Crystal	Symmetry	Case	Method	Remark	Result	measured
hexagonal ordered In₀.₅Ga₀.₅Se	P6₃mc	ultrathin sheet, 1 layer	LDA	doubtful	IP 5.94 eV	-
(010)-oriented orthorhombic Ba₂Sn surface	Pnma	8.5 Å film	PBE	-	average nearest-neighbor distance ⟨dNN⟩ 3.421 Å; slab thickness d between the centres of the outermost atoms 6.881 Å; shortest interatomic contact 3.361 Å	-
chalcopyrite BeSiN2	I-42d	(110) surface, 7.2 Å film	PBE	-	surface energy per unit area 2.42 J/m²	-
ZrN	P63/mmc	-	PBE	-	density of electronic states g(E) within roughly 0.4 eV on either side of the Fermi level 0.273 states/eV per atom	-
(100)-oriented orthorhombic Si₂CN₄ surface	Aea2	13.8 Å film	PET-OMat-S (machine-learned potential)	-	surface energy per unit area 1.20 J/m²	-
rock-salt CdS	Fm-3m	-	LAK	-	calculated band gap 1.19 eV	CdS (hexagonal, P63mc): band gap = 2.53 eV
(0001)-oriented hexagonal-diamond Ge surface	P6₃/mmc	16.8 Å film, hydrogen-capped	PBEsol	-	excess energy per unit surface area vs. the bulk and free H₂ molecules 0.304 J/m²	-
GeSiO4	C2221	neutral Si-on-Ge antisite, 24-atom cell	HSE06@PBE	-	calculated width of the largest electronic gap close to EF 6.517 eV; calculated gap between the highest occupied and lowest unoccupied levels 6.517 eV	-
LaAlH6	R-3m	(11-20) surface, 16.1 Å film	PBEsol	-	surface energy per unit area 0.55 J/m²	-
monoclinic ZrInC₂	P2/m	-	rev-vdW-DF2	doubtful: it includes the strain energy of another functional's geometry	enthalpy of formation 0.38 eV per atom	-
ZnIn2	I4/mcm	Cd substituting for Zn, 25% Cd	PBEsol	-	density of electronic states g(E) within roughly 0.4 eV on either side of the Fermi level 0.395 states/eV per atom	-
(100)-oriented orthorhombic SrSi surface	Cmcm	9.4 Å film	LDA	-	average nearest-neighbor distance ⟨dNN⟩ 2.783 Å; slab thickness d between the centres of the outermost atoms 7.297 Å; shortest interatomic contact 2.375 Å	-